* C<sub>16</sub>H<sub>8</sub>Br<sub>2</sub>As<sub>2</sub>O<sub>2</sub> (P2<sub>1</sub>/c, #14): MACE-MPA-0+D3(BJ) (machine-learned potential) (remark: doubtful: the cells may differ in a second way, such as a distortion that only some of them made, so their differences needn't come from the stated change) modulus of rigidity (Hill average) 5.83 GPa, Hill-averaged Young's modulus 15.69 GPa